Calculated properties

Compound & Space group & Theory & Debye temperature (elastic) [K] \\
\hline
Ba$_2$SeH$_2$ & P$\bar{3}$m1 & PBEsol & 228.0 \\